Computed values

| Formula | Symmetry | Case | experiment | Theory | Remark | Result |
|---|---|---|---|---|---|---|
| antifluorite Rb2Se | - | (111) facet, 13.8 Å slab | - | r2SCAN+rVV10 | - | theoretical energy band gap 2.14 eV |
| GaScCu2O4 | P-3m1 | Cd_Cu, 12.5% Cd doping | - | WC | - | theoretical largest energy gap near the Fermi level 0.583 eV; theoretical highest occupied to lowest unoccupied eigenvalue gap 0.000 eV |
| InAlN2 | P3m1 | neutral N vacancy (next to 1 Al and 3 In), 36-atom cell, from the pure elements | - | PET-OMat-S (machine-learned potential) | - | formation energy E_f 1.20 eV |
| fluorite-type Ga2Pt | Fm-3m | Zn_Ga, substitution level 1/16 | - | vdW-DF-cx | - | density of electronic states g(E) within roughly 0.4 eV on either side of the Fermi level 0.418 states/eV per atom |
| AlYO3 | R-3c | (11-20) facet, 5.3 Å slab | - | PBE | - | conduction band minimum below the vacuum level 2.32 eV |
| BaSrTi2O6 | Fm-3m | - | - | r2SCAN | - | ΔE_f -3.45 eV/atom |
| Si3C2Ge | C2221 | (110) surface, 9.1 Å film | - | GLLB-SC | - | theoretical energy band gap 1.01 eV |
| B1 BaSe | - | (001) facet, 6.6 Å slab | BaSe (cubic, Fm-3m): ionisation energy = 4.7 eV (298 K, photoelectric threshold) | PBEsol | - | ionization energy 4.21 eV |
| Hg2CdS3 | P3m1 | neutral S_i, 24-atom supercell, referenced to the pure elements | - | PET-OMat-S+D3(BJ) (machine-learned potential) | - | formation energy E_f 1.11 eV |
| t-HfO2 | - | (100) facet, 5.3 Å slab | - | PBEsol | - | mean NN distance 2.064 angstrom; height difference between the highest and lowest nuclei in the film 3.692 angstrom; minimum atomic pair distance r_min 2.026 angstrom |
| Ni3Fe5B4 | Pm | - | - | r2SCAN | - | density of electronic states g(E) within roughly 0.4 eV on either side of the Fermi level 0.490 states/eV per atom; degree of spin polarisation around E_F -46.54 %; highest spin moment of any atom 2.503 Bohr magnetons |
| Ta2F | Fmmm | Se_F, substitution level 1/12 | - | SevenNet-0 (machine-learned potential) | doubtful: it relaxed to a cell whose proportions differ from the given one's by over 8% | ΔE_sub 2.98 eV |
| Sb4SeS5 | - | sheet | - | PBE0@PBE | - | ionization energy 6.46 eV |
| Cu6Ni | - | (001) film, slab thickness ca. 8 Å, Miller indices {311} in the underlying cubic lattice, Ru substitution at the outermost Cu positions | - | LDA | doubtful | workfunction 4.97 eV |
| Co4Fe | C2/m | (100) facet, 3.6 Å slab | - | PBEsol | - | mean NN distance 2.350 angstrom; height difference between the highest and lowest nuclei in the film 2.591 angstrom; minimum atomic pair distance r_min 2.340 angstrom |
| AlN | F-43m | (110) surface, 7.8 Å film | - | MEAM (force field) | - | specific surface energy 1.80 J/m² |